Simulation summary

formula  method  remark  log₁₀ of the forward rate constant k_f (s⁻¹) at 200 °C  log₁₀ of the forward rate constant k_f (s⁻¹) at 300 °C  log₁₀ of the forward rate constant k_f (s⁻¹) at 400 °C  log10 of the reverse rate constant in s⁻¹ at 300 °C, per site at unit coverages
loss of one H atom from adsorbed CH3NH to the Al/Ni-terminated NiAl(110) surface, leaving CH2NH* and H*  harmonic transition-state theory on rev-vdW-DF2  this method missed its lab check on barriers  2.9  4.6  5.8  7.7